{"compound": "D019 Mg3Sn(0001) surface", "system": "thickness t = 15.6 Å", "method": "PET-OMat-S (machine-learned potential)", "surface energy [J m⁻²]": 0.5}
{"compound": "SiCO4", "space_group": "C2221", "method": "MACE-MPA-0 (machine-learned potential)", "isotropic aggregate VS [km/s]": 4.774, "Debye temperature ΘD from the average sound velocity [K]": 705.8}
{"compound": "aluminum antimonide(110) surface", "space_group": "F-43m, #216", "system": "thickness t = 8.8 Å", "method": "r2SCAN+D3(BJ)", "E_vac − E_CBM [eV]": 4.1, "expt.": "electron affinity = 3.65 eV (single crystal, (110) face, photoelectric threshold minus gap)"}
{"compound": "diamond-cubic Ge", "space_group": "Fd-3m", "method": "DFT (PBE)", "lattice parameter a [Å]": 5.760, "density [g/cc]": 5.049, "average nearest-neighbor distance ⟨dNN⟩ [Å]": 2.494, "minimum interatomic distance excluding H atoms [Å]": 2.494, "expt.": "a = 5.657 Å (single crystal, p-type, net acceptors 3e16 cm-3), density = 5.35 g/cm³ (diamond type)"}
{"compound": "β-molybdenum disilicide", "system": "Sn substituting for Mo, 1 of 9 replaced", "method": "DFT (PBE)", "calculated E_LUMO − E_HOMO [eV]": 0.000}
{"compound": "Cs2RbTaO8", "space_group": "I-42m, #121", "system": "As substituting for O (7-fold site), 1 of 16 replaced", "method": "HSE06+D3(BJ)", "calculated E_LUMO − E_HOMO [eV]": 2.152, "total spin magnetic moment of the cell [Bohr magnetons]": 1, "maximum spin magnetic moment on a single atom [Bohr magnetons]": 0.134}
{"compound": "Ge7Si5", "space_group": "P1, #1", "system": "Sb substituting for Ge (next to 3 Ge and 1 Si), 1 of 21 replaced", "method": "r2SCAN meta-GGA", "lattice parameter a [Å]": 5.591, "cell length b [Å]": 6.843, "length of lattice vector c [Å]": 7.906, "⟨d⟩ from the doped site to its 4 NNs [Å]": 2.620, "relative change in mean atomic volume [%]": 1.173}
{"compound": "tantalum pentoxide(010) surface", "space_group": "Cmmm, #65", "system": "thickness t = 6.5 Å", "method": "DFT (PBEsol)", "average nearest-neighbor distance ⟨dNN⟩ [Å]": 1.923, "z_max − z_min of the slab's atomic positions [Å]": 4.517, "shortest interatomic distance d_min [Å]": 1.875}
{"compound": "MgZn3O4", "space_group": "P-43m, #215", "method": "rigid-ion Morse (force field)", "Hill-averaged shear modulus GH [GPa]": 35.85, "Hill-averaged Young's modulus [GPa]": 99.26, "energy of mixing ΔE_mix (reference states: ZnO and MgO, both in space group F-43m) [meV atom⁻¹]": -0.14}
{"compound": "CuAlTe2", "space_group": "I-42d", "system": "(110) surface, 6.4 Å film", "method": "WC", "ionization energy [eV]": 4.8}
{"compound": "beta-silver aluminate", "method": "DFT (PBEsol)", "heat of formation [eV/atom]": -1.9}
{"compound": "MnFeNi2(100) surface", "space_group": "I-4m2, #119", "system": "thickness t = 5.2 Å", "method": "DFT (PBEsol)", "remark": "not the ground state", "surface energy [J m⁻²]": 2.6}
{"compound": "alpha-bismuth ferrite", "system": "Pb substituting for Bi, 1 of 6 replaced", "method": "DFT (PBE)", "lattice parameter a [Å]": 5.602, "length of lattice vector c [Å]": 14.00, "⟨d⟩ from the doped site to its 6 NNs [Å]": 2.569, "relative change in mean atomic volume [%]": -1.029}
{"compound": "InAlN2", "space_group": "P3m1, #156", "system": "neutral N vacancy (next to 1 Al and 3 In), 36-atom supercell, referenced to the pure elements", "method": "MACE-MPA-0 (machine-learned potential)", "E_form [eV]": 1.1}
{"compound": "HfPtSe4", "space_group": "P-3m1", "system": "neutral Pt vacancy, 24-atom cell", "method": "optB88-vdW", "density of electronic states g(E) within roughly 0.4 eV on either side of the Fermi level [states/eV per atom]": 0.249}
{"compound": "Cd2ZnSeTe2(010) surface", "space_group": "Imm2, #44", "system": "thickness t = 4.3 Å", "method": "DFT (PBEsol)", "calculated electronic band gap [eV]": 1.5}
{"compound": "ellisite (Tl3AsS3)", "space_group": "R3m, #160", "method": "r2SCAN meta-GGA", "calculated electronic band gap [eV]": 1.3}
{"compound": "cesium nickel chloride(11-20) surface", "space_group": "P63/mmc, #194", "system": "thickness t = 14.2 Å", "method": "vdW-DF2", "net magnetic moment μ [μ_B/atom]": 0.4}
{"compound": "KNaPdH4", "space_group": "I-4m2, #119", "method": "PET-MAD-S 1.6 (machine-learned potential)", "bulk elastic modulus [GPa]": 19}
{"compound": "LaCeNi5Cu5", "space_group": "Amm2", "method": "PW91", "density of electronic states g(E) within roughly 0.4 eV on either side of the Fermi level [states/eV per atom]": 0.969}
{"compound": "SnSiO4", "space_group": "C2221, #20", "method": "DFT (PBEsol)", "calculated electronic band gap [eV]": 3.0}
{"compound": "zinc-blende SiGe", "space_group": "F-43m", "system": "(110) surface, 4.0 Å film, hydrogen-capped", "method": "PET-MAD-S 1.6 (machine-learned potential)", "surface energy referenced to the bulk and molecular H2 [J m⁻²]": 0.310}
{"compound": "In2Ga3N5", "space_group": "C2", "method": "PET-MAD-S 1.6 (machine-learned potential)", "Hill-averaged shear modulus GH [GPa]": 82.87, "Hill-averaged Young's modulus [GPa]": 213.2, "highest Γ-point phonon frequency of the simulation cell [cm^-1]": 650.1, "polycrystalline Poisson's ratio ν (Hill average)": 0.286, "theoretical Vickers hardness (Hv, empirical model) [GPa]": 12.51, "longitudinal sound velocity vl (polycrystalline) [km/s]": 6.505}
{"compound": "MgIn6HfO12", "space_group": "C2, #5", "method": "MACE-MPA-0+D3(BJ) (machine-learned potential)", "Debye temperature ΘD from the average sound velocity [K]": 228.5}